[DFT (r2SCAN)] In3GaTe3Se [Cm], ε_[010] = -0.75%, uniaxial: volume = 27.9 Å³ per atom
[PET-OMat-S (machine-learned potential)] Bi2AsSeCl [I-4m2], under an applied pressure of 2 GPa: volume = 27.3 Å³ per atom
[rVV10] TiVSTe3 [P3m1]: volume = 25.3 Å³ per atom
[DFT-LDA] Co5Ni [Cmmm]: magnetic moment = 1.42 μB per atom
[WC] tetragonal WO3 [P4/ncc], ε_[001] = +1.5%, uniaxial: electron effective mass = 0.25 electron masses; vs measured: unstrained WO3 (P21/c): electron mass = 0.9 m_e (298 K, approximate value)
[DFT (PBEsol)] RbCdInCl6 [P312]: theoretical smallest direct gap = 3.609 eV
[DFT (PBEsol)] 3R-CuInO2, ε_[1-100] = -1%, uniaxial: lowest optical phonon at the zone centre (negative if imaginary) = 121.8 cm⁻¹
[TPSS] Cr6SnSi [P-3]: theoretical band gap = 0.00 eV
[MACE-MPA-0 (machine-learned potential)] ScAuLiAl [F-43m]: shear modulus (Hill average) = 48.12 GPa, Young's modulus (Hill average) = 122.0 GPa, elastic constant C11 = 121.3 GPa, elastic constant C12 = 70.29 GPa, elastic constant C44 = 73.53 GPa, Poisson's ratio (Hill average) = 0.267
[PET-MAD-S 1.6 (machine-learned potential)] Ga5AlN3P3 [P3m1]: elastic constant C44 = 56.00 GPa, Poisson's ratio (Hill average) = 0.268, Vickers hardness (empirical estimate) = 9.743 GPa, longitudinal speed of sound in a polycrystal = 6.663 km/s, transverse speed of sound in a polycrystal = 3.750 km/s, elastic Debye temperature = 499.3 K
[DFT (PBEsol)] NbWTe4, 2D form: density of states within about 0.2 eV of the Fermi level = 0.714 states/eV per atom
[MGGAC] CsLiTeBr4Cl2 [C2]: electron effective mass = 1.74 electron masses
[HSE06+BSE] C3H6O [P2_1/c]: binding energy of the lowest direct exciton = 3.538 eV, energy of the lowest bright exciton = 3.923 eV
[DFT (r2SCAN)] Sc3AlIn2F14 [Imm2]: density = 4.006 g/cm³, mean distance to the nearest neighbour = 2.059 Å, lattice constant a = 6.434 Å, lattice constant b = 7.950 Å, lattice constant c = 10.66 Å, mean distance from the Al site to its 7 nearest neighbours = 1.937 Å
[DFT (r2SCAN)] RuCoIr6 [P4/mmm] (remark: doubtful: it includes the strain energy of another functional's geometry): formation energy = 0.03 eV per atom
[DFT (PBEsol)] WIrO4 [Cmmm], -0.5% (100) biaxial strain: volume = 10.9 Å³ per atom
[rev-vdW-DF2] MgSn2O3 [C2/m] (remark: doubtful): hole mass (harmonic mean over directions) = 1.271 m_e
[DFT (PBEsol)] TiPt5P [P4/mmm], +1% (001) biaxial strain: density of states within about 0.2 eV of the Fermi level = 0.642 states/eV per atom, energy relative to the unstrained cell = 3.278 meV/atom, mean in-plane stress, positive in tension = 3.245 GPa
[DFT (PBEsol)] HfTaCN [P3m1]: theoretical band gap = 0.00 eV
[DFT-LDA] tetragonal YOCl [P4/nmm]: theoretical band gap = 4.80 eV
[mTASK] C4H4S2 [P2_1] (remark: doubtful): electron effective mass = 7.87 electron masses
[DFT-LDA] Ga3AlPBi3 [Pmm2]: formation energy = -0.05 eV per atom
[hybrid DFT (HSE06)] NbIr2Co [P4/mmm]: volume = 13.7 Å³ per atom
[PBEsol+D3] Cs2HgSe2 [C2/m] (remark: doubtful: it includes the strain energy of another functional's geometry): formation energy = -0.86 eV per atom
[DFT-LDA] hexagonal close-packed Ar, under an applied pressure of 1 GPa: volume = 26.8 Å³ per atom
[DFT-LDA] Mg2Sn2Se3Te [Amm2]: density of states within about 0.2 eV of the Fermi level = 0.048 states/eV per atom
[DFT (r2SCAN)] Lu2CN2O2 [P-3m1]: lowest optical phonon at the zone centre (negative if imaginary) = 86.01 cm⁻¹
[WC] Mn2TiS4 [Cm]: magnetic moment = 1.27 μB per atom
[DFT (r2SCAN)] CaAu5Pb2 [Immm]: density of states within about 0.2 eV of the Fermi level = 0.302 states/eV per atom
[PET-OMAD-S (machine-learned potential)] Al4NP2Sb [P1]: transverse speed of sound in a polycrystal = 3.324 km/s, elastic Debye temperature = 406.6 K
[optB86b-vdW] CrNi3 [Pmmm], +1% biaxial strain in the (001) plane (remark: doubtful: the cells may be in different spin or electronic states, so their differences needn't come from the stated change): density of states within about 0.2 eV of the Fermi level = 1.328 states/eV per atom
[PET-OMat-S (machine-learned potential)] Cu2Ni3Sn2 [C2/m], +1.5% biaxial strain in the (001) plane: energy relative to the unstrained cell = 3.497 meV/atom, mean in-plane stress, positive in tension = 2.295 GPa